Crystal; Space group; System; Functional; Remark; Result
wurtzite OZn; -; Cu_Zn–v_O complex, total spin moment of 1 μB in the +2 charge state and 0 μB in the +1 charge state; HSE06 hybrid DFT; such values missed their lab check; "relaxation energy (charge +2, from the geometry of charge +1) 0.88 eV; Huang Rhys factor (charge +2, from the geometry of charge +1) 26; effective phonon energy (charge +2, along the +2/+1 configuration coordinate) 29 meV; relaxation energy (charge +1, from the geometry of charge +2) 0.80 eV; Huang Rhys factor (charge +1, from the geometry of charge +2) 25; effective phonon energy (charge +1, along the +2/+1 configuration coordinate) 27 meV"
4H-SiC; P63mc; Cl on C's site next to interstitial C, on the hexagonal site of C, net spin 0 μB at charge +1 and 1 μB at charge 0, in a metastable form at charge +1; r2SCAN meta-GGA; "it has rearranged away from the named sites; such values missed their lab check"; "relaxation energy (charge +1, from the geometry of charge 0) 0.47 eV; Huang Rhys factor (charge +1, from the geometry of charge 0) 7.4; effective phonon energy (charge +1, along the +1/0 configuration coordinate) 57 meV; relaxation energy (charge 0, from the geometry of charge +1) 0.47 eV; Huang Rhys factor (charge 0, from the geometry of charge +1) 7.1; effective phonon energy (charge 0, along the +1/0 configuration coordinate) 59 meV"
alpha-Al2O3; R-3c; interstitial Ag, net spin 2 μB at charge +3 and 1 μB at charge +2; HISS; "the same atoms are lower as another defect; such values missed their lab check"; "relaxation energy (charge +3, from the geometry of charge +2) 1.23 eV; Huang Rhys factor (charge +3, from the geometry of charge +2) 17; effective phonon energy (charge +3, along the +3/+2 configuration coordinate) 63 meV; relaxation energy (charge +2, from the geometry of charge +3) 1.33 eV; Huang Rhys factor (charge +2, from the geometry of charge +3) 18; effective phonon energy (charge +2, along the +3/+2 configuration coordinate) 65 meV"
β-Ga2O3; C2/m; Ir on Ga's site, on the Ga site with 6 O neighbours at a mean 2.00 Å, net spin 2 μB at charge +2 and 1 μB at charge +1; HISS; such values missed their lab check; "relaxation energy (charge +2, from the geometry of charge +1) 0.85 eV; Huang Rhys factor (charge +2, from the geometry of charge +1) 15; effective phonon energy (charge +2, along the +2/+1 configuration coordinate) 48 meV; relaxation energy (charge +1, from the geometry of charge +2) 0.87 eV; Huang Rhys factor (charge +1, from the geometry of charge +2) 16; effective phonon energy (charge +1, along the +2/+1 configuration coordinate) 48 meV"
bixbyite In2O3; Ia-3; Sn on In's site next to a vacancy of In, on the In site with 6 O neighbours at a mean 2.18 Å and the In site with 6 O neighbours at a mean 2.19 Å, net spin 2 μB at charge +2 and 1 μB at charge +1; r2SCAN meta-GGA; "one charge would lose its carrier to a band; from an extrapolated curve; such values missed their lab check"; "relaxation energy (charge +2, from the geometry of charge +1) 0.43 eV; Huang Rhys factor (charge +2, from the geometry of charge +1) 12"
zircon (O4SiZr); -; N_O, total spin moment of 1 μB in the +2 charge state and 0 μB in the +1 charge state, with a metastable structure in the +2 charge state; r2SCAN meta-GGA; "one charge is never the lowest (negative U); the same atoms are lower as another defect; the spin is unsure; from an extrapolated curve; such values missed their lab check"; "relaxation energy (charge +2, from the geometry of charge +1) 1.08 eV; Huang Rhys factor (charge +2, from the geometry of charge +1) 21"
bixbyite O3Y2; -; Hf_Y, Y site with 6 O ligands, mean bond length 2.28 Å, net spin moment 1 μB when the charge is 0 and 0 μB when it is -1, metastable geometry at charge 0; HSE06 hybrid DFT; "a lower electronic state was found; such values missed their lab check"; "relaxation energy (charge 0, from the geometry of charge -1) 1.26 eV; Huang Rhys factor (charge 0, from the geometry of charge -1) 43; effective phonon energy (charge 0, along the 0/-1 configuration coordinate) 25 meV; relaxation energy (charge -1, from the geometry of charge 0) 0.94 eV; Huang Rhys factor (charge -1, from the geometry of charge 0) 38; effective phonon energy (charge -1, along the 0/-1 configuration coordinate) 19 meV"
sphalerite-type CdTe; -; Mo_Cd, total spin moment of 3 μB in the +1 charge state and 4 μB in the 0 charge state; HSE06 hybrid DFT; such values missed their lab check; "relaxation energy (charge +1, from the geometry of charge 0) 0.31 eV; Huang Rhys factor (charge +1, from the geometry of charge 0) 37; effective phonon energy (charge +1, along the +1/0 configuration coordinate) 8 meV; relaxation energy (charge 0, from the geometry of charge +1) 0.30 eV; Huang Rhys factor (charge 0, from the geometry of charge +1) 35; effective phonon energy (charge 0, along the +1/0 configuration coordinate) 8 meV"
diamond cubic Si; Fd-3m, #227; Sb_Si–Te_Si complex, total spin moment of 1 μB in the +2 charge state and 0 μB in the +1 charge state; DD-r²SCAN; "it has rearranged away from the named sites; the pair isn't bound at some charges; such values missed their lab check"; "relaxation energy (charge +2, from the geometry of charge +1) 0.53 eV; relaxation energy (charge +1, from the geometry of charge +2) 0.26 eV"
cubic O3Sc2; -; N_O, total spin moment of 1 μB in the +4 charge state and 2 μB in the +3 charge state, with a metastable structure in the +3 charge state; DD-r²SCAN; "it has rearranged away from the named sites; one charge is never the lowest (negative U); such values missed their lab check"; "relaxation energy (charge +4, from the geometry of charge +3) 1.20 eV; Huang Rhys factor (charge +4, from the geometry of charge +3) 27; effective phonon energy (charge +4, along the +4/+3 configuration coordinate) 39 meV; relaxation energy (charge +3, from the geometry of charge +4) 1.19 eV; Huang Rhys factor (charge +3, from the geometry of charge +4) 26; effective phonon energy (charge +3, along the +4/+3 configuration coordinate) 40 meV"
indium gallium zinc oxide (InGaZnO4); P2/m, #10; Ga_Zn–v_Zn complex, ordered cations, spin moment of 1 μB in the 0 charge state and 0 μB in the -1 charge state; r2SCAN meta-GGA; "one charge is never the lowest (negative U); from an extrapolated curve; such values missed their lab check"; "relaxation energy (charge 0, from the geometry of charge -1) 0.34 eV; Huang Rhys factor (charge 0, from the geometry of charge -1) 7.5"
anatase (O2Ti); -; Al_Ti, total spin moment of 1 μB in the 0 charge state and 0 μB in the -1 charge state; HSE06 hybrid DFT; "the same atoms are lower as another defect; from an extrapolated curve; such values missed their lab check"; "relaxation energy (charge 0, from the geometry of charge -1) 1.15 eV; Huang Rhys factor (charge 0, from the geometry of charge -1) 24"
w-AlN; -; Al_i, total spin moment of 0 μB in the +1 charge state and 1 μB in the 0 charge state; r2SCAN meta-GGA; "from an extrapolated curve; such values missed their lab check"; "relaxation energy (charge 0, from the geometry of charge +1) 0.92 eV; Huang Rhys factor (charge 0, from the geometry of charge +1) 21"
m-HfO2; -; Ta_Hf–H_i complex, total spin moment of 1 μB in the -1 charge state and 2 μB in the -2 charge state, with a metastable structure in the -1 charge state; DD-r²SCAN; "the pair isn't bound at some charges; such values missed their lab check"; "relaxation energy (charge -1, from the geometry of charge -2) 0.94 eV; Huang Rhys factor (charge -1, from the geometry of charge -2) 19; effective phonon energy (charge -1, along the -1/-2 configuration coordinate) 42 meV; relaxation energy (charge -2, from the geometry of charge -1) 0.86 eV; Huang Rhys factor (charge -2, from the geometry of charge -1) 18; effective phonon energy (charge -2, along the -1/-2 configuration coordinate) 39 meV"
diamond (C); -; In_C, total spin moment of 1 μB in the 0 charge state and 0 μB in the -1 charge state; HISS; such values missed their lab check; "relaxation energy (charge 0, from the geometry of charge -1) 0.20 eV; Huang Rhys factor (charge 0, from the geometry of charge -1) 2.4; effective phonon energy (charge 0, along the 0/-1 configuration coordinate) 83 meV; relaxation energy (charge -1, from the geometry of charge 0) 0.22 eV; Huang Rhys factor (charge -1, from the geometry of charge 0) 2.4; effective phonon energy (charge -1, along the 0/-1 configuration coordinate) 90 meV"
wurtzite GaN; -; Li_Ga–F_i complex, total spin moment of 0 μB in the -1 charge state and 1 μB in the -2 charge state; DD-r²SCAN; "a lower electronic state was found; such values missed their lab check"; relaxation energy (charge -1, from the geometry of charge -2) 2.05 eV
antiferrodistortive O3SrTi; -; vanadium substitutional on Ti, total spin moment of 0 μB in the +1 charge state and 1 μB in the 0 charge state; HISS; "depends on the cell's size; may include a distortion of the host itself; such values missed their lab check"; "relaxation energy (charge +1, from the geometry of charge 0) 1.27 eV; Huang Rhys factor (charge +1, from the geometry of charge 0) 24; effective phonon energy (charge +1, along the +1/0 configuration coordinate) 46 meV; relaxation energy (charge 0, from the geometry of charge +1) 1.33 eV; Huang Rhys factor (charge 0, from the geometry of charge +1) 30; effective phonon energy (charge 0, along the +1/0 configuration coordinate) 39 meV"
A-type La2O3; -; Sn_La, total spin moment of 0 μB in the -1 charge state and 1 μB in the -2 charge state, with a metastable structure in the -1 charge state; DD-r²SCAN; "one charge is never the lowest (negative U); such values missed their lab check"; relaxation energy (charge -1, from the geometry of charge -2) 1.98 eV
α-quartz O2Si; P3221, #154; P_Si–H_i complex, total spin moment of 1 μB in the +1 charge state and 0 μB in the 0 charge state, with a metastable structure in the +1 charge state; r2SCAN meta-GGA; "one charge is never the lowest (negative U); such values missed their lab check"; relaxation energy (charge 0, from the geometry of charge +1) 3.81 eV
hafnium zirconium oxide (HfZrO4); Pc, #7; v_O–v_O complex, O sites coordinated by 2 Hf + 2 Zr (mean bond 2.19 Å) and by 2 Hf + 2 Zr (mean bond 2.19 Å), magnetic moment 1 μB for q = -1 and 0 μB for q = -2, q = -2 in its metastable geometry; DD-r²SCAN; "one charge is never the lowest (negative U); such values missed their lab check"; "relaxation energy (charge -1, from the geometry of charge -2) 0.66 eV; Huang Rhys factor (charge -1, from the geometry of charge -2) 17; effective phonon energy (charge -1, along the -1/-2 configuration coordinate) 28 meV; relaxation energy (charge -2, from the geometry of charge -1) 0.64 eV; Huang Rhys factor (charge -2, from the geometry of charge -1) 16; effective phonon energy (charge -2, along the -1/-2 configuration coordinate) 28 meV"
diamond-cubic Ge; Fd-3m; In on Ge's site next to a vacancy of Ge, net spin 1 μB at charge 0 and 0 μB at charge -1; HSE06 hybrid DFT; "it has rearranged away from the named sites; a lower electronic state was found; the spin is unsure; depends on the cell's size; such values missed their lab check"; "relaxation energy (charge 0, from the geometry of charge -1) 0.02 eV; Huang Rhys factor (charge 0, from the geometry of charge -1) 1.4; effective phonon energy (charge 0, along the 0/-1 configuration coordinate) 16 meV; relaxation energy (charge -1, from the geometry of charge 0) 0.02 eV; Huang Rhys factor (charge -1, from the geometry of charge 0) 1.3; effective phonon energy (charge -1, along the 0/-1 configuration coordinate) 17 meV"
beta-Si3N4; P63/m; Ti on Si's site next to interstitial H, net spin 1 μB at charge -2 and 0 μB at charge -3, in a metastable form at charge -2; HISS; "a lower electronic state was found; the pair isn't bound at some charges; such values missed their lab check"; "relaxation energy (charge -2, from the geometry of charge -3) 1.43 eV; Huang Rhys factor (charge -2, from the geometry of charge -3) 27; effective phonon energy (charge -2, along the -2/-3 configuration coordinate) 48 meV; relaxation energy (charge -3, from the geometry of charge -2) 1.24 eV; Huang Rhys factor (charge -3, from the geometry of charge -2) 22; effective phonon energy (charge -3, along the -2/-3 configuration coordinate) 50 meV"
zinc-blende AsB; -; Sr_B; r²SCAN with HSE06 band edges; "unreliable, as a larger cell changes the relaxation energy greatly; this method missed its lab check on levels"; "relaxation energy (hole capture at charge -1) 0.16 eV; mean phonon energy (hole capture at charge -1) 37 meV"
α-quartz GeO2; P3121; Mg on Ge's site, net spin 0 μB at charge 0 and 1 μB at charge -1, in a metastable form at charge 0; r2SCAN meta-GGA; "it has rearranged away from the named sites; a lower electronic state was found; from an extrapolated curve; such values missed their lab check"; relaxation energy (charge -1, from the geometry of charge 0) 4.11 eV